Computed values

With r²SCAN, we obtain for Ti4VRh3 (I4/mmm) an average Ti Bader charge of 1.28 e, an average V Bader charge of -0.08 e and an average Rh Bader charge of -1.67 e. Calculations on Y6PdTe2 (P-62m) with r2SCAN+rVV10 yield an average Y Bader charge of 1.08 e, an average Pd Bader charge of -2.66 e and an average Te Bader charge of -1.87 e. Calculations on NbFeIrAl (F4̄3m) with r²SCAN yield an average Nb Bader charge of 1.27 e, an average Fe Bader charge of -0.38 e, an average Ir Bader charge of -2.70 e and an average Al Bader charge of 1.81 e. With r²SCAN, we obtain for Ac₂PuH₈ (Immm) an average Ac Bader charge of 1.94 e, an average Pu Bader charge of 1.56 e and an average H Bader charge of -0.68 e. With r2SCAN+rVV10, we obtain for Tl₃Cu₃Ta₂S₈ (C2) an average Tl Bader charge of 0.68 e, an average Cu Bader charge of 0.46 e, an average Ta Bader charge of 1.95 e and an average S Bader charge of -0.91 e. With r2SCAN+rVV10, we obtain for CsCuTiSe₃ (P2₁/m) an average Cs Bader charge of 0.79 e, an average Cu Bader charge of 0.36 e, an average Ti Bader charge of 1.73 e and an average Se Bader charge of -0.96 e. With r²SCAN, we obtain for Ni₆SnSb (Pmm2) an average Ni Bader charge of -0.14 e, an average Sn Bader charge of 0.52 e and an average Sb Bader charge of 0.30 e. With r²SCAN, we obtain for RuAg2Zn5 (I4/mmm) an average Ru Bader charge of -0.57 e, an average Ag Bader charge of -0.23 e and an average Zn Bader charge of 0.20 e. With r²SCAN, we obtain for HfRh₅Zn₂ (I4/mmm) an average Hf Bader charge of 1.81 e, an average Rh Bader charge of -0.52 e and an average Zn Bader charge of 0.41 e. With r2SCAN+rVV10, we obtain for RaGdCuTe₃ (Cmcm) an average Ra Bader charge of 1.45 e, an average Gd Bader charge of 1.74 e, an average Cu Bader charge of 0.17 e and an average Te Bader charge of -1.12 e. Calculations on Ti₃WRh₂ (P4/mmm) with r²SCAN yield an average Ti Bader charge of 1.36 e, an average W Bader charge of -1.23 e and an average Rh Bader charge of -1.42 e. With r²SCAN, we obtain for RbPdH (Cmcm) an average Rb Bader charge of 0.76 e, an average Pd Bader charge of -0.43 e and an average H Bader charge of -0.33 e. Calculations on melilite-type Eu₂MgSi₂O₇ with r²SCAN yield an average Eu Bader charge of 1.64 e, an average Mg Bader charge of 1.75 e, an average Si Bader charge of 3.30 e and an average O Bader charge of -1.66 e. With r2SCAN+rVV10, we obtain for SeI2Cl6 (C2/c) an average Se Bader charge of 1.29 e, an average I Bader charge of 0.40 e and an average Cl Bader charge of -0.35 e. Calculations on ScPd6Au5 (Immm) with r²SCAN yield an average Sc Bader charge of 1.70 e, an average Pd Bader charge of -0.10 e and an average Au Bader charge of -0.22 e. With r²SCAN, we obtain for Sc4Pt2Al (R-3m) an average Sc Bader charge of 1.54 e, an average Pt Bader charge of -2.87 e and an average Al Bader charge of -0.41 e. Calculations on PtCu₂Zn (P4/mmm) with r²SCAN yield an average Pt Bader charge of -0.81 e, an average Cu Bader charge of 0.15 e and an average Zn Bader charge of 0.50 e. Calculations on Y4Ga3Sn (Pmm2) with r²SCAN yield an average Y Bader charge of 1.56 e, an average Ga Bader charge of -1.53 e and an average Sn Bader charge of -1.64 e. With r2SCAN+rVV10, we obtain for BiSn₅Se₆ (C2/m) an average Bi Bader charge of 0.93 e, an average Sn Bader charge of 0.88 e and an average Se Bader charge of -0.88 e. With r2SCAN+rVV10, we obtain for TlHgSbTe₃ (Cmc2₁) an average Tl Bader charge of 0.50 e, an average Hg Bader charge of 0.08 e, an average Sb Bader charge of 0.65 e and an average Te Bader charge of -0.41 e. With r²SCAN, we obtain for YSc₄Se₆ (Cmcm) an average Y Bader charge of 1.95 e, an average Sc Bader charge of 1.64 e and an average Se Bader charge of -1.42 e. With r2SCAN+U, we obtain for MgFeSi₂O₆ (C2/c) an average Mg Bader charge of 1.77 e, an average Fe Bader charge of 1.52 e, an average Si Bader charge of 3.32 e and an average O Bader charge of -1.66 e. With r²SCAN, we obtain for Pd₁₃S₃ (Fd3̄m) an average Pd Bader charge of 0.06 e and an average S Bader charge of -0.26 e. Calculations on HoIr3B2 (P6/mmm) with r²SCAN yield an average Ho Bader charge of 1.73 e, an average Ir Bader charge of -0.61 e and an average B Bader charge of 0.05 e. Calculations on TbCo₄B (P6/mmm) with r²SCAN yield an average Tb Bader charge of 1.53 e, an average Co Bader charge of -0.26 e and an average B Bader charge of -0.51 e. Calculations on MoNi₄Rh (C2/m) with r²SCAN yield an average Mo Bader charge of 0.79 e, an average Ni Bader charge of -0.10 e and an average Rh Bader charge of -0.41 e. With r²SCAN, we obtain for Mg₃NbPd₄ (P4/mmm) an average Mg Bader charge of 1.57 e, an average Nb Bader charge of 1.02 e and an average Pd Bader charge of -1.44 e. Calculations on HfNiGa (P6̄2m) with r²SCAN yield an average Hf Bader charge of 1.60 e, an average Ni Bader charge of -1.24 e and an average Ga Bader charge of -0.36 e. With r²SCAN, we obtain for NbWPt₁₄ (P4/mmm) an average Nb Bader charge of 1.76 e, an average W Bader charge of 1.48 e and an average Pt Bader charge of -0.23 e. Calculations on ThFe₄As₁₂ (Im3̄) with r²SCAN yield an average Th Bader charge of 1.92 e, an average Fe Bader charge of 0.21 e and an average As Bader charge of -0.23 e. Calculations on Cu₄AuSb (F4̄3m) with r²SCAN yield an average Cu Bader charge of 0.02 e, an average Au Bader charge of -0.41 e and an average Sb Bader charge of 0.31 e. Calculations on HoCrTeO6 (P-31c) with r2SCAN+U yield an average Ho Bader charge of 2.32 e, an average Cr Bader charge of 1.89 e, an average Te Bader charge of 3.44 e and an average O Bader charge of -1.28 e.